Computed values

Si(nPr)Cl3 adsorbed on dried amorphous SiO2, with strained, exposed Si and 1.4 free OH per nm², coverage 0.69 per nm², intact
functional: rev-vdW-DF2//r2SCAN+rVV10
remark: the same calculation in r2SCAN+rVV10 missed its lab check; one small patch, and a learned potential made the glass; the surface is metastable, as it has a lower form; at best metastable, as a reacted form is lower in r2SCAN+rVV10
adsorption energy E_ads (negative = exothermic): -0.70 eV